DFT results

[transition-state theory on r2SCAN+rVV10] amorphous Si3N4 with surface densities of 4.3 NH2 and 4.3 NH per nm², bis(ethylcyclopentadienyl)ruthenium adsorbed on a full inhibitor layer of butanoic acid (bound by nPrCOOH + NH2* → C4H7O2* + NH3; 4.3 per nm²), surface cell area 1.16 nm², p = 10 Pa (remark: not checked against measurements; one patch of a glass that a learned potential made; the slab has a lower form; with estimated vibrations): log10 of the equilibrium site occupancy (fraction of sites) by the intact molecule at 250 °C, neglecting reactions = -7.1
[transition-state theory on rev-vdW-DF2//r2SCAN+rVV10] bare Mo(110), trimethylgallium adsorbed on a full inhibitor layer of (dimethylamino)trimethylsilane (bound by SiMe3(NMe2) → SiC5H14N* + ½ H2; 2.0 per nm²), 1.54 nm² cell, gas at 10 Pa (remark: not checked against measurements; it binds more strongly between the inhibitors; rates may be too high at low temperature; with estimated vibrations): log10 of the equilibrium site occupancy (fraction of sites) by the intact molecule at 250 °C, neglecting reactions = -9.5
[transition-state theory on r2SCAN+rVV10] amorphous SiO2 film surface with an areal OH density of 4.1/nm², TiBr4 adsorbed, surface cell area 1.45 nm², p = 10 Pa (remark: not checked against measurements; one patch of a glass that a learned potential made; the reference surface relaxed to a lower form; the slab has a lower form): log10 of the equilibrium site occupancy (fraction of sites) by the intact molecule at 250 °C, neglecting reactions = -7.0
[transition-state theory on r2SCAN+rVV10] clean Cu(111), MoO2Cl2 adsorbed on a full inhibitor layer of ethanol (bound by EtOH → C2H5O* + ½ H2; 4.7 per nm²), less one molecule per cell,, surface cell area 1.48 nm², p = 10 Pa (remark: not checked against measurements; a better pose may have been missed; the inhibitors move aside, over an unknown barrier; with estimated vibrations): log10 of the equilibrium site occupancy (fraction of sites) by the intact molecule at 400 °C, neglecting reactions = -0.2
[transition-state theory on rev-vdW-DF2//r2SCAN+rVV10] clean W(110), trimethylaluminium adsorbed on a full inhibitor layer of aniline (bound by aniline → C6H6N* + ½ H2; 2.0 per nm²), less one molecule per cell,, surface cell area 1.48 nm², p = 10 Pa (remark: not checked against measurements; with estimated vibrations): log10 of the equilibrium site occupancy (fraction of sites) by the intact molecule at 250 °C, neglecting reactions = 0.0
[transition-state theory on rev-vdW-DF2//r2SCAN+rVV10] clean (100) surface of TiN, MoO2Cl2 adsorbed on a full inhibitor layer of ethanethiol (bound by EtSH → C2H5S* + ½ H2; 5.0 per nm²), surface cell area 1.78 nm², p = 10 Pa (remark: not checked against measurements; with estimated vibrations): log10 of the equilibrium site occupancy (fraction of sites) by the intact molecule at 400 °C, neglecting reactions = -11.6
[transition-state theory on rev-vdW-DF2//r2SCAN+rVV10] clean Ru(0001), tetrakis(tert-butoxo)hafnium adsorbed on a full inhibitor layer of bis(dimethylamino)dimethylsilane (bound by SiMe2(NMe2)2 → SiC6H17N2* + ½ H2; 1.9 per nm²), less one molecule per cell,, surface cell area 1.57 nm², p = 10 Pa (remark: not checked against measurements; with estimated vibrations): log10 of the equilibrium site occupancy (fraction of sites) by the intact molecule at 250 °C, neglecting reactions = -6.4